monoclinic WMo₃S₄Te₄ (Pm), under biaxial strain of -3% in the (001) plane by rev-vdW-DF2 => hole effective mass (harmonic mean over directions) 2.750 m0, total energy per atom referenced to zero strain 26.48 meV atom⁻¹, average in-plane stress (tensile positive) -6.689 GPa
cubic Li₃Bi (Fm-3m) by HSE06@PBE => computed band gap Eg 0.81 eV [lab value: band gap 0.7 eV (thermal gap)]
rhombohedral Al₂NP (R3m), under uniaxial strain of +0.5% in the [1-100] direction by LDA => lowest ω_opt(Γ) (< 0 if imaginary) 153.2 cm^-1
WMoS2Se2 (Pm), +3% biaxial strain in the (001) plane by r2SCAN+D3(BJ) => volume 20.2 Å³ per atom